First-principles data

RbKCs$_2$Te$_4$Se$_2$ (#8) by DFT (PBEsol) -> enthalpy of mixing ΔH$_{mix}$ from the Cm end members Cs$_2$KRbTe$_6$ and Cs$_2$KRbSe$_6$ 49.07 meV/atom